{"compound": "1T-LiTiS2", "space_group": "P-3m1", "system": "(10-10) surface, 8.8 Å film", "method": "PBEsol", "work function Φ [eV]": 4.77}
{"compound": "LaIr₂As₂(100) slab", "space_group": "P4/nmm", "system": "4.3 Å film", "method": "PBE", "remark": "doubtful", "density of states within about 0.2 eV of the Fermi energy [states/eV per atom]": 0.747}
{"compound": "TiSnS₂Se₂", "space_group": "Cm", "system": "ultrathin sheet, 1 layer", "method": "r²SCAN+D3(BJ)", "density of states within about 0.2 eV of the Fermi energy [states/eV per atom]": 0.183}
{"compound": "SnO", "space_group": "Pmn21", "system": "sheet, 1 layer", "method": "optB86b-vdW", "ionisation energy [eV]": 5.56, "experiment": "SnO (P4/nmm): ionisation energy = 4.65 eV (film, p-type, measured in air, photoelectron spectroscopy in air)"}